Calculated properties

## Si2H6 adsorbed on Ir(211) precovered with 12.8 F per nm², 1.09 nm² cell
rev-vdW-DF2 results
remark: the layer rearranges into a higher form than its reference, and a lower one may exist; a pose with a barely broken bond is lower; an adsorbed state may be short-lived; it may split as it lands
d_min(Si–Ir), adsorbate Si to surface Ir: 2.78 Å
d_min(H–Ir), adsorbate H to surface Ir: 1.66 Å
r_max(Si–H), adsorbate-internal bonds: 1.68 Å
intra-adsorbate Si–Si bond length: 2.34 Å